First-principles data

Compound	Space group	System	Functional	Remark	Result
TiAg2 intermetallic	P4/nmm	-	PBEsol	-	volume 16.6 Å³/atom
Ba3La	Fm-3m	-	PET-OMat-S (machine-learned potential)	-	longitudinal speed of sound in a polycrystal 2.311 km/s; transverse speed of sound in a polycrystal 1.216 km/s; elastic Debye temperature 106.4 K
scandium titanium rhodium germanide ScTiRh4Ge4	Cmmm	-	LDA	-	density of states within about 0.4 eV of the Fermi level 0.606 states/eV per atom
germanium(IV) sulfide	I-42d	6 GPa	r2SCAN	-	lowest optical phonon at the zone centre (negative if imaginary) 120.8 cm⁻¹; lattice thermal conductivity across the c axis at 300 K 5.809 W/(m K)
ordered Ba1.5Sr0.5SnTe3	Cm	-	HISS	doubtful: it includes the strain energy of another functional's geometry	energy of mixing from Ba2SnTe3 and Sr2SnTe3 in the P-3m1 structure 1.379 meV/atom
lead cadmium sulfide Pb2CdS3	Immm	-	SG4	-	computed smallest direct gap 1.095 eV
Zr6Ta3Ir2Rh intermetallic	Cmmm	+2.25% biaxial (100) strain at constant perpendicular cell length	PET-OMAD-S (machine-learned potential)	without LO-TO splitting	highest zone-center phonon frequency 195 cm-1
scandium gold carbide Sc2Au2C	R-3m	-	HSE06	-	computed band gap 0.00 eV
zinc bismuth sulfide Zn2BiS	R-3m	-	r2SCAN	-	density 7.595 g/cm³; mean distance to the nearest neighbour 2.647 Å; lattice constant a 3.665 Å; lattice constant c 20.97 Å; mean distance from the Zn site to its 3 nearest neighbours 2.538 Å
AlBP2	P-4m2	at 8 GPa	r2SCAN	-	change in volume -5.894 %
MoSiC2	P6_3mc	-	SevenNet-l3i5 (machine-learned potential)	-	shear modulus (Hill average) 64.02 GPa; Young's modulus (Hill average) 178.1 GPa; elastic constant C11 401.9 GPa; elastic constant C12 202.1 GPa; elastic constant C13 196.2 GPa; elastic constant C33 455.2 GPa
Ba2HgTe2F2	P-4m2	-	HSE06	-	computed band gap 1.88 eV